Simulation summary

At the ωB97M-V/C-PCM//B3LYP-D4 level, the breaking of the Si–O bond by an aqueous F⁻ ion in a Si(NH2)(OH)2-OSiH3 cluster representing silicon oxynitride (3 further explicit waters, etchant at 1 mol/L, associative path) (remark: this method missed its lab check; the change with temperature is unreliable) shows a lg(k/s⁻¹) per bond from Eyring theory at 80 °C and c(etchant) = 1 mol/L of 2.4.

At the r²SCAN+rVV10//rev-vdW-DF2 level, NHNH/Ru(10-11) (remark: the same calculation in rev-vdW-DF2 missed its lab check on binding energies) shows a ΔG of adsorption at 200 °C and a pressure of 10 Pa, harmonic adsorbate model of -2.32 eV, a ΔG of adsorption at 300 °C and a pressure of 10 Pa, harmonic adsorbate model of -2.05 eV and a ΔG of adsorption at 400 °C and a pressure of 10 Pa, harmonic adsorbate model of -1.79 eV.

At the DFT-PBEsol level, perovskite SrHfO3 with 1 Hf replaced by Nb and 1 O by N in a supercell of 8 formula units (lowest arrangement found, stress-free, space group P1, pseudocubic axes a ≤ b ≤ c) (remark: not checked against measurements; includes local shifts around the defects) shows an avg. Hf polar shift ∥ a of 0.003 Å, an average Hf polar off-centering along b of 0.002 Å and an avg. Hf polar shift ∥ c of 0.014 Å.

According to r²SCAN ΔSCF on r²SCAN+rVV10 geometries, a C atom (in C6H16NSi; bonded to 2 H, N and C; one of 2 alike) of the adsorbed product of the step O-H* + SiMe3(NEt2) → O-SiMe2(NEt2)* + CH4 on amorphous SiO2 surface at a coverage of 4.1 OH per nm² (coverage 0.69 per nm²) (remark: its lab check passed, but had no case like this; one small patch, and a learned potential made the glass; the surface is metastable, as it has a lower form; the product may have lower forms) has a BE(C 1s) relative to E_vac of the surface prior to adsorption (single-line experimental calibration) of 291.07 eV.

At the B2GP-PLYP-D3(BJ)//ωB97X-D3(BJ) level, the gas-phase dipolar dissociation e⁻ + IrF(CO) → IrF⁻ + CO⁺ + e⁻ (remark: not checked against measurements) shows a thermochemical reaction threshold ΔE(0 K) of 15.23 eV.

At the scalar-relativistic Hartree-Fock level, a neutral I atom interacting with a neutral Au atom in vacuum (lowest electronic state found, relative to the separate atoms) (remark: not checked against measurements) shows an interatomic potential energy U(r) at r = 0.4 Å of 8917.4 eV, an interatomic potential energy U(r) at r = 0.45 Å of 6237.1 eV, an interatomic potential energy U(r) at r = 0.5 Å of 4522.6 eV, an interatomic potential energy U(r) at r = 0.6 Å of 2545.6 eV, an interatomic potential energy U(r) at r = 0.7 Å of 1480.7 eV and an interatomic potential energy U(r) at r = 0.8 Å of 891.3 eV.

At the DFT-PBEsol level, Mg and Ta co-doped wurtzite GaN (33.3% and 16.7% of cation sites, respectively) (stress-free, one quasi-random Ga24Mg16Ta8N48 cell, single domain) (remark: the same calculation in r2SCAN+rVV10 missed its lab check) shows a piezoelectric modulus d33 of 14.8 pm/V, a piezoelectric modulus d31 of -5.2 pm/V, a piezoelectric modulus d15 of -3.1 pm/V and an effective d33,f of a film clamped by its substrate, along c of 9.50 pm/V.

According to RPBE//rev-vdW-DF2, the decomposition of chemisorbed or physisorbed Hf(NH2)Br to surface-bound Hf(NH2) and Br on Hf/N-terminated HfN(100) (remark: the program warned about an electronic state) has a barrier height from the adsorbed reactant to the transition state of 0.95 eV.

At the detailed balance with unit sticking on r²SCAN+rVV10//rev-vdW-DF2 level, MoOCl4/Mo(321) (remark: the same calculation in rev-vdW-DF2 missed its lab check on binding energies) shows a log10 of the rate constant for desorption in s⁻¹ at 200 °C of -62.4, a log10 of the rate constant for desorption in s⁻¹ at 300 °C of -48.5 and a log10 of the rate constant for desorption in s⁻¹ at 400 °C of -38.7.

According to HSE06 on r²SCAN geometries, P63mc ZnO containing 2.6×10²¹ cm⁻³ of La_Zn substitutional defects (6.25% of Zn sites) (periodic array of neutral dopants, at the undoped r2SCAN lattice, no spin-orbit coupling) (remark: this method missed its lab check; the Fermi level is uncertain) has a Fermi energy E_F above the valence-band maximum (VBM) of 4.078 eV and an optical band gap widening of 1.803 eV.

According to DFT (LDA), Sr and Zr co-doped wurtzite AlN (12.5% and 12.5% of cation sites, respectively) (stress-free, one quasi-random Al36Sr6Zr6N48 cell, single domain) (remark: not checked against measurements) has a piezoelectric tensor component e33 of 1.58 C/m², a piezoelectric tensor component e31 of -0.67 C/m², a piezoelectric tensor component e15 of -0.39 C/m² and a piezoelectric stress constant e31,f of a clamped thin film of -1.39 C/m².

At the DFT-r2SCAN level, a Ga atom (bonded to 6 O; 2.67 Å from the defect) at interstitial H (charge +1; as a hydroxyl; nearest metals Ga at 2.5 Å, Ga at 2.7 Å, Ga at 2.8 Å, Ga at 2.8 Å and Ga at 2.8 Å) in amorphous Ga2O3 (remark: such values missed their lab check; a learned potential made the glass) shows a gallium-71 quadrupolar coupling C_Q of -13.0 MHz and a quadrupolar asymmetry parameter η_Q of 0.17.